Computed values

Ga₂In₂ScN₅ in Cm by DFT (LDA) → formation energy per atom -0.76 eV per atom
Al₂SiTe(110) in I4̄2d, 14.7 Å slab by optB88-vdW (remark: doubtful: it includes the strain energy of another functional's geometry) → surface energy σ 0.82 J/m²
ScPtAgIn in F-43m, (110) surface, 7.0 Å film by DFT-r2SCAN → work function Φ 4.21 eV
Ti3Zn3N in Fd-3m, Cu substituting for Zn (12-fold site), 1 in 12 by DFT-PBEsol → length of lattice vector a 11.31 angstrom, mean distance between the dopant and its 12 nearest neighbours 2.684 angstrom, lattice volume change on a per-atom basis -0.478 %
Ir₂CaO₆(101̄1) in P3̄1m, 13.2 Å slab by r2SCAN+D3(BJ)-ATM (remark: doubtful) → conduction band minimum below the vacuum level 5.28 eV
W4Ni9 in R-3m, neutral Ni vacancy (6-fold site), 52-atom cell, Ni-rich by DFT-r2SCAN → defect formation energy 1.48 eV
pyrite-type PbO₂, copper substitutional on lead, 1 out of 8 by DFT-PBEsol → total magnetic moment per cell 0.969 Bohr magnetons, largest single-site spin moment (m_max) 0.391 Bohr magnetons
Hf4GeSi in P4/mcc, Ti substituting for Hf, 1 in 16 by DFT-r2SCAN → mean density of states in a window of roughly ±0.4 eV centred on E_F 0.411 states/eV per atom